Calculated properties

Compound & System & Functional & Remark & Quadrupole coupling C_Q of ⁷¹Ga [MHz] & Field-gradient asymmetry η \\
\hline
InGaZnO4 (amorphous, low density, 5.24 g/cm³) & Ga atom (neighbours O at 1.83, 1.89 and 1.90 Å; H at 1.61 Å; nearest metal Zn at 3.01 Å; 1.61 Å from the defect) at an O vacancy holding two H (charge 0; as two H on metals; the missing O was bonded to 1 In, 1 Ga and 1 Zn; nearest metals Ga at 1.7 Å, Zn at 1.8 Å, In at 2.7 Å, Zn at 2.8 Å and In at 3.5 Å) & HSE06 on r2SCAN geometries & such values missed their lab check; a learned potential made the glass & 15.4 & 0.18 \\